Computed values

PdAu (C2/m), O$_\text{i}$ (q = 0) defect, 36-atom supercell, Pd-rich conditions
functional: HSE06
remark: doubtful: it includes the strain energy of another functional's geometry
E$_{f}$: 1.69 eV

tetragonal scheelite BiVO$_{4}$ (I4$_{1}$/a), Ge$_\text{V}$ defect, 1/4 substitution
functional: HSE06
computed max. energy gap near E$_{F}$: 2.929 eV
computed E$_{gap}$ (HOMO-LUMO): 0.000 eV

Zr$_{2}$NbBi(110) surface (P4/mmm), 15.5 Å thick film
functional: r²SCAN+SOC
electron work function: 4.05 eV

RbAgHgSe$_{2}$(010) surface (C2/m), 8.8 Å thick film
functional: r2SCAN
surface energy σ: 0.20 J/m^2

NbMoS$_{2}$Se$_{2}$ (P3m1), Sb$_\text{Se}$ defect (next to 3 Nb), 1/8 substitution
functional: optB88-vdW
remark: doubtful: it includes the strain energy of another functional's geometry
substitution energy: 1.67 eV

Ti$_{3}$VB$_{4}$ (Cm)
functional: MACE-MPA-0 (machine-learned potential)
E$_{form}$: -0.87 eV per atom

CsGaSe$_{2}$ (C2), Vac$_\text{Cs}$ (q = 0) defect, supercell of 32 atoms
functional: AM05
remark: doubtful: the moment doesn't fit the electron count, so bands are partly filled on this k-mesh
M$_{tot}$ per cell: 0.868 μB
highest spin moment of any atom: 0.107 μB

Ba3Sr3Mg2 (Immm)
functional: r²SCAN+SOC
DOS near E$_{F}$ (about ±0.2 eV): 1.090 states/eV per atom

Hf$_{3}$Ge$_{2}$ (P4/mbm), In$_\text{Ge}$ defect, 1/12 substitution
functional: r2SCAN
cell length a: 7.168 Å
unit-cell edge length c: 3.700 Å
mean dopant–neighbour distance over the 9 closest atoms: 2.862 Å
relative change in volume per atom: 1.391 %

Pb$_{4}$At$_{7}$I (Cm)
functional: DD-r²SCANH
computed bandgap: 2.54 eV

ThRuSi$_{3}$(100) surface (I4mm), 4.2 Å thick film
functional: MS1
remark: doubtful: it includes the strain energy of another functional's geometry
surface energy σ: 1.56 J/m^2

TaSi$_{2}$C$_{3}$(11$\bar{2}$0) surface (P3m1), 8.5 Å thick film
functional: LDA
DOS near E$_{F}$ (about ±0.2 eV): 0.358 states/eV per atom

alpha-TiAu, Zr$_\text{Au}$ defect, 6.25% Zr doping
functional: N12
DOS near E$_{F}$ (about ±0.4 eV): 0.804 states/eV per atom

RhNi$_{3}$ (I4/mmm)
functional: HSE06
remark: doubtful: the cells may be in different spin or electronic states, so their differences needn't come from the stated change
DOS near E$_{F}$ (about ±0.2 eV): 0.399 states/eV per atom
spin polarisation near the Fermi level: -44.34 %
highest spin moment of any atom: 1.095 μB

Cd$_{2}$Zn$_{3}$Se$_{2}$Te$_{3}$(010) surface (Cm), 4.3 Å thick film
functional: HSE06
electron affinity (EA): 3.06 eV

Cu3PS4 (P-43m), neutral Cu vacancy, 32-atom cell
functional: PBEsol
DOS near E$_{F}$ (about ±0.4 eV): 0.362 states/eV per atom

ScPt2Sn (P63/mmc), neutral Sc interstitial, 32-atom cell, from the pure elements
functional: HSE06
remark: doubtful: it includes the strain energy of another functional's geometry
E$_{f}$: -0.28 eV

MgHOF (Pnma), P$_\text{O}$ defect, 1/8 substitution
functional: PBEsol
remark: doubtful
computed max. energy gap near E$_{F}$: 1.804 eV

MgPt$_{2}$Si$_{2}$(010) surface (C2/m), 6.8 Å thick film
functional: WC
remark: doubtful: it includes the strain energy of another functional's geometry
surface energy σ: 2.16 J/m^2

HfTi$_{3}$Ni$_{4}$Si$_{4}$ (P$\bar{4}$3m), Ni$_\text{Ti}$ (q = 0) defect, pure-element reservoirs, 24-atom supercell
functional: vdW-DF-C09
remark: doubtful: it includes the strain energy of another functional's geometry
E$_{f}$: 3.88 eV

karrooite (MgTi$_{2}$O$_{5}$), In$_\text{Mg}$ defect, 1/6 substitution
functional: MACE-MPA-0 (machine-learned potential)
substitution energy: 3.27 eV

Pd$_{5}$AuAl$_{6}$(001) surface (P2/m), 19.5 Å thick film
functional: PBEsol
electron work function: 4.80 eV

Sr$_{8}$Pd$_{5}$Au (I$\bar{4}$)
functional: PET-MAD-S 1.6 (machine-learned potential)
bulk modulus K: 36 GPa

hexagonal Li3Sb (P63/mmc)
functional: PBEsol
density: 3.072 g cm⁻³
average nearest-neighbor distance: 2.680 Å
average bond length from Sb to its 11 closest atoms: 2.873 Å
experimental value: density = 2.98 g/cm³ (α, from unit cell)

Ti$_{4}$Zn (I4/mmm), Vac$_\text{Ti}$ (q = 0) defect (next to 12 Ti), supercell of 25 atoms
functional: HSE12s
DOS near E$_{F}$ (about ±0.4 eV): 0.779 states/eV per atom

Sc$_{6}$GeSe$_{2}$S$_{3}$ (C2/m)
functional: PET-OMat-S (machine-learned potential)
minimum optical phonon frequency ω$_{min}$ at the Γ point (imaginary modes negative): 109.3 1/cm

Mg$_{4}$GaSn(101) surface (P4/mmm), 15.2 Å thick film
functional: HISS
electron work function: 3.74 eV

TiTaSb (I4/mmm)
functional: HISS
DOS near E$_{F}$ (about ±0.2 eV): 0.410 states/eV per atom

BaSr$_{2}$Ca$_{4}$(11$\bar{2}$0) surface (P3m1), 8.0 Å thick film
functional: r2SCAN
surface energy σ: 0.44 J/m^2

Ti$_{2}$WSi$_{2}$ (P4/mbm)
functional: r²SCAN+rVV10
remark: doubtful: it includes the strain energy of another functional's geometry
E$_{form}$: -0.71 eV per atom

CdAs2 (I4122), Ni substituting for Cd, 1 in 8
functional: r2SCAN
substitution energy: 1.55 eV

TiSi$_{7}$C$_{8}$ (Cm), Vac$_\text{Si}$ (q = 0) defect (site 2 of 7), pure-element reservoirs, 32-atom supercell
functional: PBEsol
remark: doubtful: the cell, or its vacuum, may be too small for this result
E$_{f}$: 5.49 eV